First-principles data

compound & symmetry & system & method & result \\
\hline
orthorhombic Cu$_{3}$Ni$_{3}$V$_{2}$ & Pmmm & - & TASK & net magnetization 0.66 μ_B/atom \\
orthorhombic GeLi$_{8}$O$_{8}$Sn & Amm2 & [010], [001] shear strain component = +3% & evGW@r2SCAN & theoretical band-gap energy 6.80 eV \\
tetragonal HfO$_{4}$V & P$\bar{4}$2$_{1}$m & - & LDA+U & net magnetization 0.17 μ_B/atom \\
trigonal Fe$_{5}$Si & P$\bar{3}$m1 & under biaxial strain of +1% in the (0001) plane, other dimensions fixed & r2SCAN+rVV10 & theoretical band-gap energy 0.00 eV \\